Simulation summary

LuNi$_2$B$_2$C(100) (I4/mmm, tetragonal), 6.8 Å thin film by WC (remark: doubtful: it includes the strain energy of another functional's geometry) → surface energy 2.55 J/m²